First-principles data

Formula & Space group & Method & Average distance d_avg from Ti to the 11 nearest atoms [Å] \\
\hline
orthorhombic TiNb₃Ir₄Co₄ & Imm2 & r2SCAN & 2.648 \\
Ta2TiCr3P3 & Amm2 & r2SCAN & 2.665 \\